Simulation summary

According to PBEsol, the band of the C-H stretch of CH3 bonded to N (the lower in wavenumber of 2 such; 4 modes per cell) at the reacting site after the step O-SiMe3* + Sn(NMe2)4 → O-Sn(NMe2)3* + SiMe3(NMe2) (earlier: SiMe3(NMe2) binds at O-H and loses NMe2 as HNMe2) on (101) surface of α-cristobalite SiO2 with 4.9 Q³ silanols/nm² (1.6 nm² supercell) (remark: not checked against measurements; the product may have lower forms) has an IR intensity per cell with the field normal to the surface of 48 km/mol.